ordered Hf0.5Zr0.25Ti0.25Si in Pmm2 by GGA-PBEsol → near-Fermi-level density of states (DOS, window half-width ≈ 0.2 eV) 0.424 states/eV per atom
Pt3TeSe5 in Cm, -0.8% biaxial strain in the (010) plane by PBE+D3(BJ) → near-Fermi-level density of states (DOS, window half-width ≈ 0.2 eV) 0.282 states/eV per atom, strain-induced change in total energy 1.227 meV atom⁻¹, mean in-plane stress (negative in compression) -1.184 GPa
VSe2, two-dimensional crystal by GGA-PBEsol (remark: doubtful) → near-Fermi-level density of states (DOS, window half-width ≈ 0.2 eV) 0.758 states/eV per atom, maximum local spin moment 0.195 μ_B
PdSn4 in Ccce, -0.75% biaxial strain in the (100) plane by r2SCAN+rVV10 (remark: doubtful) → near-Fermi-level density of states (DOS, window half-width ≈ 0.2 eV) 0.323 states/eV per atom
AuCuSn8 in C222, -1.2% biaxial strain in the (100) plane by GGA-PBE → near-Fermi-level density of states (DOS, window half-width ≈ 0.2 eV) 0.427 states/eV per atom, strain-induced change in total energy 2.295 meV atom⁻¹, mean in-plane stress (negative in compression) -1.246 GPa
ordered Pd2Ge0.5Sn0.5 in P-6m2 by rSCAN → near-Fermi-level density of states (DOS, window half-width ≈ 0.2 eV) 0.444 states/eV per atom
ScIn2P2As in P-6m2 by GGA-PBE → near-Fermi-level density of states (DOS, window half-width ≈ 0.2 eV) 0.125 states/eV per atom
Zr2MoN3 in Immm, at 12 GPa by GGA-PBE → near-Fermi-level density of states (DOS, window half-width ≈ 0.2 eV) 0.416 states/eV per atom
Rh2Pt in R32 by GGA-PBEsol → near-Fermi-level density of states (DOS, window half-width ≈ 0.2 eV) 1.974 states/eV per atom
PdTe2 in P-3m1, +1.2% biaxial strain in the (0001) plane by r²SCAN → near-Fermi-level density of states (DOS, window half-width ≈ 0.2 eV) 0.457 states/eV per atom, mean carrier speed at the Fermi energy 6.452 10⁵ m/s, strain-induced change in total energy 2.780 meV atom⁻¹, mean in-plane stress (negative in compression) 1.457 GPa
TcN in Pm-3m by AM05 → near-Fermi-level density of states (DOS, window half-width ≈ 0.2 eV) 0.656 states/eV per atom
BaTi2SnS6 in P4/mmm by SCAN (remark: doubtful) → near-Fermi-level density of states (DOS, window half-width ≈ 0.2 eV) 0.181 states/eV per atom
ScB3N4 in Imm2, on the lattice of AlB3N4 by PBE+D3(BJ) → near-Fermi-level density of states (DOS, window half-width ≈ 0.2 eV) 0.201 states/eV per atom
TiNbCl6 in Fm-3m, at 1 GPa by GGA-PBEsol → near-Fermi-level density of states (DOS, window half-width ≈ 0.2 eV) 0.584 states/eV per atom
A15 Ta3Au in Pm-3n, -0.75% biaxial strain in the (001) plane by DFT-LDA → near-Fermi-level density of states (DOS, window half-width ≈ 0.2 eV) 1.327 states/eV per atom, strain-induced change in total energy 3.026 meV atom⁻¹, mean in-plane stress (negative in compression) -4.049 GPa
VO2F in P4/mmm, on the lattice of NbO2F by LDA (VWN) → near-Fermi-level density of states (DOS, window half-width ≈ 0.2 eV) 0.392 states/eV per atom, mean carrier speed at the Fermi energy 2.635 10⁵ m/s, maximum local spin moment 0.000 μ_B
CdI2-type PtSe2 by LDA (VWN) → near-Fermi-level density of states (DOS, window half-width ≈ 0.2 eV) 0.258 states/eV per atom
MnP-type PdSi in Pnma by GGA-PBE → near-Fermi-level density of states (DOS, window half-width ≈ 0.2 eV) 0.265 states/eV per atom
TaMoSe4, two-dimensional crystal by PW91 → near-Fermi-level density of states (DOS, window half-width ≈ 0.2 eV) 0.599 states/eV per atom
AlSbO2Se2 in Cmmm by GGA-PBE → near-Fermi-level density of states (DOS, window half-width ≈ 0.2 eV) 0.355 states/eV per atom
TaPtS2Se2 in P-3m1, on the lattice of VPtS2Se2 by MS2 → near-Fermi-level density of states (DOS, window half-width ≈ 0.2 eV) 0.328 states/eV per atom
rock-salt CeO by GGA-PBE (remark: doubtful) → near-Fermi-level density of states (DOS, window half-width ≈ 0.2 eV) 1.256 states/eV per atom
Sb2B3N5 in Fmm2 by GGA-PBE → near-Fermi-level density of states (DOS, window half-width ≈ 0.2 eV) 0.281 states/eV per atom
FeCoNi in Imm2, on the lattice of FeCoPt by GGA-PBE → near-Fermi-level density of states (DOS, window half-width ≈ 0.2 eV) 1.360 states/eV per atom, mean carrier speed at the Fermi energy 2.155 10⁵ m/s, spin polarisation near the Fermi level -76.34 %, maximum local spin moment 2.775 μ_B
AlB2-type WB2 in P6/mmm by GGA-PBEsol → near-Fermi-level density of states (DOS, window half-width ≈ 0.2 eV) 0.454 states/eV per atom, mean carrier speed at the Fermi energy 7.348 10⁵ m/s, Hill shear modulus 164.6 GPa, E_VRH 425.5 GPa, C11 635.0 GPa, C12 155.4 GPa
Pd by GGA-PBEsol → near-Fermi-level density of states (DOS, window half-width ≈ 0.2 eV) 2.144 states/eV per atom, mean carrier speed at the Fermi energy 2.951 10⁵ m/s, Hill shear modulus 52.79 GPa, E_VRH 145.9 GPa, C11 245.6 GPa, C12 185.8 GPa [measured: shear modulus 50 GPa (fcc, 293 K), Young's modulus 123 GPa (polycrystal, 293 K), C11 227 GPa (cubic, single crystal, 298 K, adiabatic), C12 173 GPa (single crystal, 298 K)]
LaCu2 in P6/mmm, at 3 GPa by GGA-PBEsol → near-Fermi-level density of states (DOS, window half-width ≈ 0.2 eV) 0.574 states/eV per atom, mean carrier speed at the Fermi energy 5.419 10⁵ m/s
BaIr2P2 in I4/mmm by GGA-PBE → near-Fermi-level density of states (DOS, window half-width ≈ 0.2 eV) 0.510 states/eV per atom
MgNb3 in Fm-3m by GGA-PBE → near-Fermi-level density of states (DOS, window half-width ≈ 0.2 eV) 1.114 states/eV per atom
TaW3CN3 in P3m1 by DFT-LDA → near-Fermi-level density of states (DOS, window half-width ≈ 0.2 eV) 0.380 states/eV per atom
fluorite-type CoSi2 in Fm-3m, +0.8% biaxial strain in the (001) plane by r²SCAN → near-Fermi-level density of states (DOS, window half-width ≈ 0.2 eV) 0.324 states/eV per atom, mean carrier speed at the Fermi energy 7.775 10⁵ m/s, strain-induced change in total energy 1.082 meV atom⁻¹, mean in-plane stress (negative in compression) 1.763 GPa
InAlO3 in Pm-3m by DFT-LDA → near-Fermi-level density of states (DOS, window half-width ≈ 0.2 eV) 0.256 states/eV per atom, Hill shear modulus 97.96 GPa, E_VRH 253.2 GPa, C11 313.9 GPa, C12 148.1 GPa, C44 109.5 GPa